Simulation summary

formula & space group & system & theory & result \\
\hline
Mo2 N6 Nb1 Zr3 & No. 8 & +1% biaxial strain in the (010) plane, other dimensions held & PET-MAD-S 1.6 (machine-learned potential) & strain energy 4.386 meV atom⁻¹; mean in-plane stress (negative in compression) 6.075 GPa \\
ordered Cd$_{0.25}$Zn$_{0.75}$S$_{0.5}$Te$_{0.5}$ & No. 35 & +0.5% uniaxial strain along [001] & Stillinger-Weber (force field) & strain energy 0.115 meV atom⁻¹; applied uniaxial stress (σ > 0 for tension) 0.292 GPa \\
Hf1 O8 Si2 Sn1 & No. 119 & -1% biaxial strain in the (001) plane & DFT (PBEsol) & strain energy 2.791 meV atom⁻¹; mean in-plane stress (negative in compression) -3.879 GPa \\
N5 Nb1 Ti4 & No. 87 & +1.5% biaxial strain in the (001) plane & GFN1-xTB (tight binding) & strain energy 5.665 meV atom⁻¹; mean in-plane stress (negative in compression) 6.022 GPa \\
CdGa2SnO6 & P-3m1 & +1% biaxial strain in the (0001) plane & CHGNet 0.3.0+D3(BJ) (machine-learned potential) & strain energy 0.788 meV atom⁻¹; mean in-plane stress (negative in compression) 0.962 GPa \\
ordered Ta$_{0.75}$Nb$_{0.25}$S$_2$ & - & freestanding sheet, +2% biaxial strain in its plane & PET-MAD-S 1.6 (machine-learned potential) & strain energy 9.741 meV atom⁻¹; mean in-plane 2D stress (positive = tensile) 2.365 N/m \\
Cs4 O6 Te1 W1 & No. 143 & +2.25% shear strain between [1-100] and [11-20] & PET-OMAD-S (machine-learned potential) & strain energy 0.041 meV atom⁻¹; shear stress 0.125 GPa \\
GaB2P3 & Cmc21 & +1.2% biaxial strain in the (100) plane & DFT (PBE) & strain energy 3.989 meV atom⁻¹; mean in-plane stress (negative in compression) 3.696 GPa \\
Be3 O3 Se1 Zn1 & No. 6 & +1.5% uniaxial strain along [100], other dimensions held & DFT (PBE) & strain energy 1.739 meV atom⁻¹; applied uniaxial stress (σ > 0 for tension) 3.721 GPa \\
C1 N2 Ta2 W1 & No. 38 & +2.4% biaxial strain in the (100) plane & PET-MAD-S 1.6 (machine-learned potential) & strain energy 23.64 meV atom⁻¹; mean in-plane stress (negative in compression) 14.51 GPa \\
willemite-II silicon nitride & No. 220 & +3% biaxial strain in the (001) plane & DFT (PBEsol) & strain energy 19.41 meV atom⁻¹; mean in-plane stress (negative in compression) 10.88 GPa \\
Mg2Cu2SiGeO8 & Imm2 & +3.6% biaxial strain in the (100) plane & MACE-MPA-0 (machine-learned potential) & strain energy 24.69 meV atom⁻¹; mean in-plane stress (negative in compression) 10.40 GPa \\
ordered In$_{0.5}$Ga$_{0.25}$Al$_{0.25}$N & No. 4 & +4.5% shear strain between [100] and [010] & DFT (r2SCAN) & strain energy 5.999 meV atom⁻¹; shear stress 3.273 GPa \\
SnGe & Imm2 & +1% biaxial strain in the (001) plane & GFN1-xTB (tight binding) & strain energy 1.421 meV atom⁻¹; mean in-plane stress (negative in compression) 0.783 GPa \\
W2MoSi6 & C2/m & -0.5% biaxial strain in the (010) plane & MACE-MPA-0 (machine-learned potential) & strain energy 1.284 meV atom⁻¹; mean in-plane stress (negative in compression) -3.044 GPa \\
SrPbZr2O6 & Pmm2 & +1% uniaxial strain along [010] & SevenNet-l3i5 (machine-learned potential) & strain energy 0.876 meV atom⁻¹; applied uniaxial stress (σ > 0 for tension) 1.848 GPa \\